formula	space group	method	result
CuRuSc6	I4/mmm, #139	r²SCAN	3d-projected local density of states at the Fermi level per eV per scandium atom 0.77; 4d-projected local density of states at the Fermi level per eV per ruthenium atom 0.27; 3d-projected local density of states at the Fermi level per eV per copper atom 0.13
Ag2SbTeSe2	Cmc21	r²SCAN+rVV10	4d-projected local density of states at the Fermi level per eV per silver atom 0.15; 5s-projected local density of states at the Fermi level per eV per antimony atom 0.26; 5p-projected local density of states at the Fermi level per eV per antimony atom 0.13; 5s-projected local density of states at the Fermi level per eV per tellurium atom 0.006; 5p-projected local density of states at the Fermi level per eV per tellurium atom 0.91; 4p-projected local density of states at the Fermi level per eV per selenium atom 0.50
Ga2Mg3Sr	C2/m, #12	r²SCAN	4d-projected local density of states at the Fermi level per eV per strontium atom 0.37; 4s-projected local density of states at the Fermi level per eV per gallium atom 0.023; 4p-projected local density of states at the Fermi level per eV per gallium atom 0.63
Zn3NiY10	P63/mmc, #194	r²SCAN	4d-projected local density of states at the Fermi level per eV per yttrium atom 0.61; 3d-projected local density of states at the Fermi level per eV per nickel atom 0.099; 3d-projected local density of states at the Fermi level per eV per zinc atom 0.010
Zr8O3N	C2/m, #12	r²SCAN	4d-projected local density of states at the Fermi level per eV per zirconium atom 0.36; 2p-projected local density of states at the Fermi level per eV per oxygen atom 0.035; 2p-projected local density of states at the Fermi level per eV per nitrogen atom 0.039
CuPt3Rh2	P4/mmm, #123	r²SCAN	4d-projected local density of states at the Fermi level per eV per rhodium atom 1.55; 5d-projected local density of states at the Fermi level per eV per platinum atom 0.98; 3d-projected local density of states at the Fermi level per eV per copper atom 0.33
ZrNi2Ge	Cmcm, #63	r²SCAN	3d-projected local density of states at the Fermi level per eV per nickel atom 0.59; 4d-projected local density of states at the Fermi level per eV per zirconium atom 0.66; 4s-projected local density of states at the Fermi level per eV per germanium atom 0.015; 4p-projected local density of states at the Fermi level per eV per germanium atom 0.41
Al6VTi	P4/mmm, #123	r²SCAN	3d-projected local density of states at the Fermi level per eV per titanium atom 0.84; 3d-projected local density of states at the Fermi level per eV per vanadium atom 1.10; 3p-projected local density of states at the Fermi level per eV per aluminum atom 0.077